| compound | space group | case | method | remark | result |
|---|---|---|---|---|---|
| gaseous Al(nBu)Cl2 | - | name: butyldichloroaluminium | binary-encounter-Bethe (BEB) theory on G0W0 levels//ωB97X-D3(BJ) | not checked against measurements | Maxwell-averaged electron ionisation rate coefficient ⟨σv⟩ at Te = 2 eV 3.6e-16 m³/s; Maxwell-averaged electron ionisation rate coefficient ⟨σv⟩ at Te = 3 eV 3.6e-15 m³/s; Maxwell-averaged electron ionisation rate coefficient ⟨σv⟩ at Te = 5 eV 2.6e-14 m³/s; Maxwell-averaged electron ionisation rate coefficient ⟨σv⟩ at Te = 10 eV 1.5e-13 m³/s |
| beta-trisilicon tetranitride | - | complex formed by substitutional titanium on the silicon site and substitutional boron on the silicon site (TiSi–BSi), charge 0, spin 1/2, about Cs symmetry, nucleus: Si with 4 N at 1.70 to 1.78 Å, 1.78 Å from the atom with the most spin | HSE06 | - | local spin population from Voronoi analysis 0.005 electrons; atomic s spin population ρs (PAW sphere) -0.003 electrons; p-orbital spin population in the atom's PAW sphere -0.006 electrons; d-projected spin magnetization within the atom's PAW sphere 0.006 electrons |
| carborundum | P63mc | oxygen on the carbon sublattice at the C core of a vacancy-type Frank partial, 4H polytype, b = 1/4[0001], ξ along ⟨11-20⟩, faulted (0001) plane, lowest-energy core among those searched, 12.3 Å line length per defect | r²SCAN | this method missed its lab check in Si | defect–dislocation binding energy at midgap EF, q = +1 at the core and q = +2 in the bulk, positive for attraction 2.41 eV; segregation energy to the dislocation for charge state +2, sign chosen so that positive means attraction 1.27 eV; segregation energy to the dislocation for charge state +1, sign chosen so that positive means attraction 2.81 eV; segregation energy to the dislocation for charge state 0, sign chosen so that positive means attraction 3.56 eV |
| Si(100)-(2×1) with F-saturated dimers (1 F on each dimer Si) | - | one impact of a neutral 50 eV Ar atom, θ = 75°, impact parameters 0.63 Å to F at 1.5 Å above the top and 1.83 Å to F at 1.5 Å above the top, T = 0 K, depth z positive into the slab from the highest host atom, z < 0 above it | r2SCAN molecular dynamics | one trajectory, not a mean | projectile–nearest-atom separation at 142.5 fs 4.08 Å |
| reaction Hf(HN(CH3)2)(N(CH3)2)(NH2)* → Hf(N(CH3)2)(NH2)* + HN(CH3)2* on Hf/N-terminated HfN(100) | - | - | rev-vdW-DF2 | this method missed its lab check; the barrier may be too low, as DFT didn't follow the whole path | reaction barrier measured from the adsorbed reactant 0.62 eV |
| N vacancy near the interface of Si3N4 on the polar faces of Al0.25Ga0.75N | - | 5.3 Å into the amorphous Si3N4 from interface 2, the N face, (000-1), of Al0.25Ga0.75N against Si3N4, total charge +2, reaction: H in the N vacancy → the vacancy + H on a nearby anion | r²SCAN | one path at one site in one model; a route with other bond changes is lower; not checked against measurements | ΔE‡ (forward) 1.83 eV |
| amorphous oxide with a metal composition of In:Ga:Zn = 5:1:6 | - | O atom (bonded to 2 In and 1 Ga; 2.95 Å from the defect) at an O vacancy (charge +2; the missing O was bonded to 2 In and 2 Zn; nearest metals Zn at 2.2 Å, In at 2.2 Å, Zn at 2.6 Å, In at 2.6 Å and Ga at 3.3 Å) | r²SCAN | such values missed their lab check; a learned potential made the glass | NQCC C_Q for ¹⁷O 5.02 MHz; asymmetry parameter of the nuclear quadrupole interaction 0.16 |
| non-crystalline In-Zn oxide of metal composition In:Zn = 2:1 | - | Zn atom (bonded to 5 O; 2.36 Å from the defect) at interstitial H (charge -1; as a hydroxyl; nearest metals Zn at 2.4 Å, Zn at 2.5 Å, Zn at 2.5 Å, Zn at 2.6 Å and In at 3.0 Å) | r²SCAN | such values missed their lab check; a learned potential made the glass; it may ionize in a larger cell; metals trap two of the electrons, and in HSE06 such forms are almost never as stable as charge +1 | nuclear quadrupole coupling constant C_Q of ⁶⁷Zn -11.5 MHz; asymmetry parameter of the nuclear quadrupole interaction 0.55 |
| the reaction CHC* → CH* + C* on Al-terminated D023-ZrAl3(110) | - | - | r2SCAN+rVV10//rev-vdW-DF2 | not checked against measurements | energy change of the surface reaction, each species adsorbed on its own -0.19 eV |
| elementary step CH2CHCO* + * → CHCHCO* + H* on Ni(111) | - | - | harmonic transition-state theory on RPBE//rev-vdW-DF2 | - | decadic logarithm of the forward rate coefficient in s⁻¹ at 200 °C 8.8; decadic logarithm of the forward rate coefficient in s⁻¹ at 300 °C 9.6; decadic logarithm of the forward rate coefficient in s⁻¹ at 400 °C 10.2; lg(k_rev/s⁻¹) at 300 °C, site-normalised, unit coverages 8.0 |
| diamond-cubic Ge | Fd-3m | Cu on Ge's site, at the measured lattice, charge -2, spin 1/2, about Cs symmetry, nucleus: Ge with 4 Ge at 2.45 to 2.46 Å, 2.46 Å from the atom with the most spin, mean of 2 alike | HSE06 | probably depends on the cell's size; sensitive to the k-mesh; the isotropic part lacks core polarization | smallest-magnitude principal value of the ⁷³Ge hyperfine tensor -4.44 MHz; ⁷³Ge principal hyperfine coupling constant of intermediate magnitude -4.98 MHz; principal component of A(⁷³Ge) with the largest absolute value -9.65 MHz |
| α-cristobalite SiO2(101) slab terminated by 4.9 single Si–OH groups per nm² of surface | - | etch step (*O)3SiF + H2O(g) → (*O)2SiF(OH) + *OH (H2O breaking the Si-O back bond; biaxially strained by +2%), 1.70 nm² surface cell | RPBE//r2SCAN+rVV10 | not checked against measurements | adsorption energy of the pre-reaction complex (negative if exothermic) -0.34 eV; product energy minus the sum of the isolated reactant energies 0.88 eV; ΔE_rxn (separated reactants → product, best site found) 0.28 eV |
| rutile (titanium(IV) oxide) | - | substitutional nickel on the titanium site (NiTi), charge 0, atom: O with 1 Ni at 1.89 Å and 2 Ti at 1.93 to 2.00 Å, 1.9 Å from the defect | r²SCAN | metastable, as the same atoms form a lower defect; the ground state's spin is unsure | ground-state partial charge on oxygen from Bader analysis -1.04 e; Bader charge difference Δq of O (defective minus pristine crystal) 0.13 e |
| amorphous HfAl2O5 network | - | reaction Hf-O + H2 → Hf-H + H-O of one molecule with one Hf-O bond, 2.07 Å bond (low-product choice), Hf attacked with 7 O neighbours, leaving O with 2 Al and 1 Hf neighbours at 103° and 104° to the bond | r2SCAN+rVV10 | this method missed its lab check on reaction energies; a learned potential made the glass; other bonds change too; the search is unsure in glasses with a metal; the attacked bond doesn't fully break | overall reaction energy from the free gas molecule and guest-free glass to the product (negative if downhill) 0.52 eV |
| sapphire (aluminum(III) oxide) | - | complex formed by substitutional fluorine on the oxygen site and substitutional carbon on the aluminum site (FO–CAl), charge +1, spin 1/2, about C1 symmetry, nucleus: Al with 5 O at 1.83 to 2.13 Å and 1 F at 1.85 Å, 3.17 Å from the atom with the most spin | r2SCAN on HSE06 geometries | the isotropic part lacks core polarization | ²⁷Al Fermi contact coupling A_iso 19.4 MHz; axial part b of the aluminum-27 hyperfine interaction (A∥ = A_iso + 2b) 1.57 MHz |
| non-crystalline Ga-Zn oxide of metal composition Ga:Zn = 2:1 | - | O atom (bonded to 3 Ga; 3.07 Å from the defect) at interstitial H (charge +1; as a hydroxyl; nearest metals Ga at 2.4 Å, Ga at 2.4 Å, Ga at 2.6 Å, Ga at 2.9 Å and Ga at 2.9 Å) | r²SCAN | such values missed their lab check; a learned potential made the glass; includes a lasting rearrangement of the glass | NQCC C_Q for ¹⁷O 5.59 MHz; asymmetry parameter of the nuclear quadrupole interaction 0.27 |
| vacancy on the Ga site near the interface of Al2O3 and As-terminated In0.5Ga0.5As (001) | - | 5.4 Å into the In0.5Ga0.5As from interface 1, the upper As-terminated (001) face of In0.5Ga0.5As against Al2O3, site bonded to 4 As | HSE06 | one site in one model; one charge is only metastable; the defect moves or rebonds away from this site; this method missed its lab check; includes rebonding | ΔQ (+2/+1) 14.6 amu^½ Å |
| HF-covered rutile SnO2(110) (2.3 HF/nm², initially bare) | - | 1.29 nm² surface cell | r2SCAN+rVV10 | sensitive to the slab's thickness | HOMO level of the slab's upper half relative to vacuum -8.15 eV; lowest unoccupied state in the upper half of the slab, referenced to the vacuum level -5.85 eV |
| wurtzite gallium mononitride | - | complex formed by substitutional fluorine on the nitrogen site and substitutional beryllium on the gallium site (FN–BeGa), q = -1 | r²SCAN | such values missed their lab check, which had only other elements | Ga 2p initial-state CLS (binding-energy scale, perfect-crystal reference) of one atom at a distance of 2.7 Å from the defect centre 0.26 eV; gallium 2p initial-state chemical shift in binding energy, referenced to the perfect lattice and averaged over the 2 atoms in the lower-valued of 2 distinct sets lying 2.9 Å from the centre of the defect -0.45 eV; initial-state Ga 2p core-level binding energy shift relative to the pristine crystal, averaged over 2 atoms at 2.9 Å from the defect center (higher value of 2 inequivalent site types at that distance) -0.36 eV; Ga 2p initial-state CLS (binding-energy scale, perfect-crystal reference) of one atom at a distance of 3.1 Å from the defect centre -0.41 eV; initial-state Ga 2p core-level shift (CLS) in binding energy vs. pristine bulk, mean over 2 atoms 3.5 Å from the defect centre -0.48 eV; initial-state Ga 2p core-level shift (CLS) in binding energy vs. pristine bulk, mean over 2 atoms 3.6 Å from the defect centre -0.39 eV |
| non-crystalline In-Zn oxide of metal composition In:Zn = 1:5 | - | O atom (neighbours Zn at 1.94 Å (which has 4 O), Zn at 1.95 Å (4 O), In at 2.11 Å (5 O); 3.9 Å from the defect) at an O vacancy (charge 0; the missing O was bonded to 1 In and 3 Zn; nearest metals Zn at 1.6 Å, Zn at 2.1 Å, Zn at 2.3 Å, In at 2.6 Å and Zn at 3.3 Å) | r²SCAN | such values missed their lab check; a learned potential made the glass | NQCC C_Q for ¹⁷O -3.71 MHz; asymmetry parameter of the nuclear quadrupole interaction 0.74 |
| cubic lanthanum sesquioxide | - | substitutional lead on the lanthanum site (PbLa), site 8a, first coordination shell 6 × O, average site–O distance 2.45 Å | r²SCAN | - | nearest-neighbour Pb–O distance, charge state +1 2.26 Å; Pb dopant offset from the lattice site at q = +1 0.01 Å; nearest-neighbour Pb–O distance, charge state -2 2.54 Å; Pb dopant offset from the lattice site at q = -2 0.43 Å; nearest-neighbour Pb–O distance, charge state -3 2.54 Å; Pb dopant offset from the lattice site at q = -3 0.75 Å |
| excess Mo atom in non-crystalline MgSiO3 | - | in the 0 charge state, mean over the most stable site of each cell | r²SCAN | not checked against measurements; a learned potential made the glass | insertion energy relative to bulk Mo 4.04 eV; E_sol (ref. free Mo atom) -1.57 eV |
| amorphous oxide with a metal composition of In:Ga:Zn = 2:3:1 | - | Ga atom (bonded to 5 O; 3.81 Å from the defect) at an O vacancy holding one H (charge +1; as H on metal; the missing O was bonded to 1 In and 2 Ga; nearest metals Ga at 1.8 Å, In at 2.2 Å, Ga at 2.5 Å, Ga at 3.4 Å and Ga at 3.8 Å) | LAK on r2SCAN geometries | such values missed their lab check; a learned potential made the glass | ⁷¹Ga quadrupolar coupling constant C_Q 22.9 MHz |
| wurtzite aluminium nitride | - | substitutional chromium on the aluminum site (CrAl), charge -2, spin 5/2, about C3v symmetry, nucleus: Cr with 4 N at 2.13 to 2.15 Å, part of the defect and with the most spin | PBEsol on HSE06 geometries | - | local spin population from Voronoi analysis 3.999 electrons |
| the reaction O2* → 2 O* on Rh(211) precovered with 1.7 (Cp) per nm² | - | 1.78 nm² cell | harmonic transition-state theory on r2SCAN+rVV10//rev-vdW-DF2 | the same calculation in rev-vdW-DF2 missed its lab check on clean surfaces' barriers; the search may have missed a lower arrangement of the layer; the slab's lower magnetic state isn't used | lg(k_rev/s⁻¹) at 300 °C, site-normalised, unit coverages -11.9 |
| H interstitial in amorphous In-Ti-O (In:Ti = 5:1) | - | charge +1 (hydroxyl), O–In bond lengths 2.14, 2.20 and 2.29 Å, H to next O 1.53 Å | r²SCAN | a learned potential made the glass; this method's wavenumbers just missed their lab check | ν_O-H (harmonic) 2856 cm-1; O-H bond length 1.006 Å; Bader net charge on hydrogen 0.64 e |
| gaseous As2 | - | name: diarsenic | binary-encounter-Bethe (BEB) theory on G0W0 levels//ωB97X-D3(BJ) | not checked against measurements | total electron impact ionisation cross-section at 10 eV 0.167 Å²; total electron impact ionisation cross-section at 12 eV 1.50 Å²; total electron impact ionisation cross-section at 15 eV 3.24 Å²; total electron impact ionisation cross-section at 20 eV 5.46 Å²; total electron impact ionisation cross-section at 30 eV 7.86 Å²; total electron impact ionisation cross-section at 50 eV 8.86 Å² |
| bare monoclinic HfO2(-111) | - | one impact of a neutral 25 eV Kr atom, incident along the normal, aimed at a point 0.1 Å from the highest Hf atom, on a line that passes 1.69 Å from O at the top and 0.10 Å from Hf 0.9 Å below the top, slab at 0 K, depths below the host's highest atom, negative above it | r2SCAN molecular dynamics | one trajectory, not a mean | projectile–nearest-atom separation at 58.7 fs 2.36 Å; projectile–nearest-atom separation at 76.7 fs 3.00 Å; projectile–nearest-atom separation at 94.4 fs 3.34 Å; projectile–nearest-atom separation at 112.7 fs 3.79 Å |
| clean InN(000-1) with a 2×2 In-adatom reconstruction | - | reaction Al(CH3)3(g) → Al(CH3)2* + CH3* (dissociative adsorption; Al(CH3)2 goes to the N rest atom and CH3 to the In adatom) at an adatom and the nearest rest atom (bare In and bare N), 1.30 nm² surface cell | RPBE//r2SCAN+rVV10 | not checked against measurements | precursor-state adsorption energy before reaction (negative = bound) -1.26 eV; reaction energy with the separated reactants as the zero of energy, to the product -2.33 eV |
| an extra N atom in amorphous TaC | - | mean over cells, without zero-point energy | r²SCAN | not checked against measurements; the glass itself settled at a site, which makes this unsure; a cell of the glass isn't fully settled; a most stable site has a host atom moved to another place, and a lower one may have been missed; a site's energy may be too low, if the glass itself settled; a learned potential made the glass | E_sol (most stable site, per atom, vs. N2 gas) -1.94 eV |
| scandium trialuminide | Pm-3m | W_Al at the (111) CTB, mirror-related twin domains | r2SCAN (VASP) | not checked against measurements | E_seg at the site nearest the fault plane, negative for binding -0.083 eV; change in the fault energy per 1% of sites (of the Al sites, estimated for a dilute random solution) -3.8 mJ/m² |
| intermediate in the aqueous cleavage of the Si-O bond of SiF2-O in the ring SiF2O(SiH2O) (a cluster model of strained SiO2) by HF with H3O⁺ | - | 3 further explicit waters, etchant at 1 mol/L, its parts already together, associative path; at this point: adduct | ωB97M-V/SMD//B3LYP-D4 | - | WBI(Si–O_leaving) 0.40; q_IAO(central Si) 2.02 e; charge of the departing O atom in the intrinsic atomic orbital basis -0.97 e |